{"compound": "LiZrTa", "space_group": "P63/mmc", "system": "(10-10) surface, 4.1 Å film", "method": "optB88-vdW", "vacuum work function [eV]": 2.61}
{"compound": "Ta", "system": "(001)-cut slab, approximately 10 Å thick, with Ti on the outermost Ta sites", "method": "PBE", "vacuum work function [eV]": 3.26}